Task: estimate the transition-state theory on r2SCAN+rVV10 result for the etch step (*Si)2(*SiH)Si• + CH3F(g) → (*Si)2(*SiH)SiF + CH3(g) (the dangling bond taking F from CH3F) on Si(100)-(2×1), with one H on each dimer atom (1.18 nm² cell) (remark: this method missed its lab check on barriers; semilocal DFT tends to lower or remove radicals' barriers).
Answer: base-10 logarithm of the reaction rate in s⁻¹ per unoccupied site, starting from the gaseous reactant at 1 Torr and 25 °C -5.8, base-10 logarithm of the reaction rate in s⁻¹ per unoccupied site, starting from the gaseous reactant at 1 Torr and 250 °C -1.6, base-10 logarithm of the reaction rate in s⁻¹ per unoccupied site, starting from the gaseous reactant at 1 Torr and 600 °C 0.8, log10 k (k in s⁻¹, reaction from the adsorbed state, 25 °C) 0.2 and log10 k (k in s⁻¹, reaction from the adsorbed state, 250 °C) 5.6

Q: What does transition-state theory on r2SCAN+rVV10 give for the etch step (*Ge)2(*GeI)GeI + H2O(g) → (*Ge)2(*GeI)Ge(OH) + HI(g) (H2O replacing I) on Ge(100)-(2×1), with one I on each dimer atom (1.28 nm² cell) (remark: this method missed its lab check on barriers)?
A: The base-10 logarithm of the reaction rate in s⁻¹ per unoccupied site, starting from the gaseous reactant at 1 Torr and 25 °C is -11.7, the base-10 logarithm of the reaction rate in s⁻¹ per unoccupied site, starting from the gaseous reactant at 1 Torr and 250 °C is -6.1, the base-10 logarithm of the reaction rate in s⁻¹ per unoccupied site, starting from the gaseous reactant at 1 Torr and 600 °C is -2.9, the log10 k (k in s⁻¹, reaction from the adsorbed state, 25 °C) is -6.1, the log10 k (k in s⁻¹, reaction from the adsorbed state, 250 °C) is 1.5 and the log10 k (k in s⁻¹, reaction from the adsorbed state, 600 °C) is 5.5.

Task: estimate the transition-state theory on HSE06-D3(BJ)//r2SCAN+rVV10 result for the reaction O-H* + ReF6 → O-ReF5* + HF (first ligand exchange) on α-cristobalite SiO2(101) terminated by 4.9 non-geminal single silanol groups per nm² (1.63 nm² surface cell) (remark: r2SCAN+rVV10 missed its lab check on barriers).
Answer: log₁₀ of the rate of crossing the barrier from the gas, per free site, in s⁻¹, at p = 1 Torr and T = 100 °C -4.2, log₁₀ of the rate of crossing the barrier from the gas, per free site, in s⁻¹, at p = 1 Torr and T = 200 °C -3.4, log₁₀ of the rate of crossing the barrier from the gas, per free site, in s⁻¹, at p = 1 Torr and T = 300 °C -2.8, log₁₀ of the rate of crossing the barrier from the gas, per free site, in s⁻¹, at p = 1 Torr and T = 400 °C -2.4, log10 of the surface reaction rate constant in s⁻¹, starting from the adsorbed state, at 100 °C 2.9 and log10 of the surface reaction rate constant in s⁻¹, starting from the adsorbed state, at 200 °C 4.5

Task: estimate the transition-state theory on rev-vdW-DF2//r2SCAN+rVV10 result for the reaction PH3(g) + CH3* → PH2* + CH4(g) (exchange with a surface group; the molecule's H atom bonds to the surface group's C atom, and the rest of the molecule stays on the surface) at a surface Ga atom on otherwise clean GaAs(111)A-2×2 (neighbouring As site occupied by H, cell area 1.66 nm²) (remark: not checked against measurements).
Answer: log₁₀ of the rate of crossing the barrier from the gas, per free site, in s⁻¹, at p = 1 Torr and T = 400 °C -2.6, log₁₀ of the rate of crossing the barrier from the gas, per free site, in s⁻¹, at p = 1 Torr and T = 550 °C -1.7, log₁₀ of the rate of crossing the barrier from the gas, per free site, in s⁻¹, at p = 1 Torr and T = 700 °C -1.1, log10 of the surface reaction rate constant in s⁻¹, starting from the adsorbed state, at 400 °C 4.0, log10 of the surface reaction rate constant in s⁻¹, starting from the adsorbed state, at 550 °C 5.4 and log10 of the surface reaction rate constant in s⁻¹, starting from the adsorbed state, at 700 °C 6.4

Task: estimate the transition-state theory on HSE06-D3(BJ)//r2SCAN+rVV10 result for the etch step CH3F(g) → CH3 (on 1 O) + F (on 1 Hf), with the surface's O-Hf formed, and Hf-O parted (CH3F breaking its C-F bond) on clean amorphous HfO2 surface (1.19 nm² surface cell) (remark: not checked against measurements; one patch of a glass that a learned potential made).
Answer: log10 of the rate per vacant site in s⁻¹ for barrier crossing from the gas phase, 1 Torr and 250 °C -1.6, log10 of the rate per vacant site in s⁻¹ for barrier crossing from the gas phase, 1 Torr and 600 °C -0.1, log10 of the surface reaction rate constant in s⁻¹ at 25 °C, from the adsorbed state -8.2, log10 of the surface reaction rate constant in s⁻¹ at 250 °C, from the adsorbed state 0.5 and log10 of the surface reaction rate constant in s⁻¹ at 600 °C, from the adsorbed state 5.2

Q: What does transition-state theory on HSE06-D3(BJ)//r2SCAN+rVV10 give for the reaction GeH4(g) + H* → GeH3* + H2(g) (exchange with a surface group; the molecule's Ge atom gives one of its own H atoms to the leaving group, and takes the surface's) at a surface N atom on AlN(000-1) covered with H (0.75 ML H (per top-layer atom), cell area 1.00 nm²) (remark: not checked against measurements; a lower path may exist)?
A: The base-10 logarithm of the forward reaction rate (s⁻¹ per vacant site) for the gaseous reactant at 1 Torr and 1100 °C is -2.2, the base-10 logarithm of the forward reaction rate (s⁻¹ per vacant site) for the gaseous reactant at 1 Torr and 1350 °C is -0.7, the base-10 logarithm of the forward reaction rate (s⁻¹ per vacant site) for the gaseous reactant at 1 Torr and 1600 °C is 0.4, the log k (k in s⁻¹) for crossing the barrier from an intermediate, 1100 °C is 2.5, the log k (k in s⁻¹) for crossing the barrier from an intermediate, 1350 °C is 4.3 and the log k (k in s⁻¹) for crossing the barrier from an intermediate, 1600 °C is 5.6.

Q: What does transition-state theory on rev-vdW-DF2//r2SCAN+rVV10 give for the reaction SiH4(g) → SiH3* + H* (dissociative adsorption; SiH3 goes to the As atom and H to the In atom) at a threefold atom at the trench's edge and the dimer atom that it bears (bare In and bare As) on clean InAs(001) beta2(2x4) (2.96 nm² surface cell) (remark: r2SCAN+rVV10 missed its lab check on barriers)?
A: The log₁₀ of the rate of crossing the barrier from the gas, per free site, in s⁻¹, at p = 1 Torr and T = 400 °C is -4.4, the log₁₀ of the rate of crossing the barrier from the gas, per free site, in s⁻¹, at p = 1 Torr and T = 550 °C is -3.0, the log₁₀ of the rate of crossing the barrier from the gas, per free site, in s⁻¹, at p = 1 Torr and T = 700 °C is -2.0, the log10 of the surface reaction rate constant in s⁻¹, starting from the adsorbed state, at 400 °C is 2.8, the log10 of the surface reaction rate constant in s⁻¹, starting from the adsorbed state, at 550 °C is 4.4 and the log10 of the surface reaction rate constant in s⁻¹, starting from the adsorbed state, at 700 °C is 5.6.

Task: estimate the transition-state theory on ωB97M-V//r2SCAN+rVV10 result for the reaction SiH2Cl2(g) + H* → SiHCl2* + H2(g) (exchange with a surface group; the two bonds swap partners) at a surface Sn atom next to Ge on H-covered Ge(001)-2×1 (2.56 nm² cell) (remark: not checked against measurements; a lower path may exist).
Answer: log₁₀ of the rate of crossing the barrier from the gas, per free site, in s⁻¹, at p = 1 Torr and T = 300 °C -17.4, log₁₀ of the rate of crossing the barrier from the gas, per free site, in s⁻¹, at p = 1 Torr and T = 400 °C -14.5, log₁₀ of the rate of crossing the barrier from the gas, per free site, in s⁻¹, at p = 1 Torr and T = 500 °C -12.3, log10 of the surface reaction rate constant in s⁻¹, starting from the adsorbed state, at 300 °C -9.1, log10 of the surface reaction rate constant in s⁻¹, starting from the adsorbed state, at 400 °C -5.8 and log10 of the surface reaction rate constant in s⁻¹, starting from the adsorbed state, at 500 °C -3.5

Task: estimate the transition-state theory on HSE06-D3(BJ)//r2SCAN+rVV10 with a CCSD(T) cluster correction result for the reaction N-H* + BMe3 → N-BMe2* + CH4 (first ligand exchange) on β-Si3N4(0001) with 6.0 NH2 and 6.0 NH per nm² (1.50 nm² cell) (remark: r2SCAN+rVV10 missed its lab check on barriers).
Answer: base-10 logarithm of the forward reaction rate (s⁻¹ per vacant site) for the gaseous reactant at 1 Torr and 100 °C -10.7, base-10 logarithm of the forward reaction rate (s⁻¹ per vacant site) for the gaseous reactant at 1 Torr and 200 °C -8.6, base-10 logarithm of the forward reaction rate (s⁻¹ per vacant site) for the gaseous reactant at 1 Torr and 300 °C -7.2, base-10 logarithm of the forward reaction rate (s⁻¹ per vacant site) for the gaseous reactant at 1 Torr and 400 °C -6.2, base-10 logarithm of the forward reaction rate constant (s⁻¹) from the adsorbed complex at 100 °C -8.4 and base-10 logarithm of the forward reaction rate constant (s⁻¹) from the adsorbed complex at 200 °C -3.8